Simulation summary

With r2SCAN+rVV10, for the best-conducting or the mean polarisation, we obtain for CsPd2Sb (space group Pmmn) (remark: above a zero of ε1 at 1.54 eV that is too damped to count) an energy of the lowest plasmon for the best-conducting or the mean polarisation of 3.43 eV. Calculations on La2O (space group P4/mmm) with r2SCAN, for the best-conducting or the mean polarisation (remark: above a zero of ε1 at 5.51 eV that is too damped to count) yield an energy of the lowest plasmon for the best-conducting or the mean polarisation of 12.32 eV.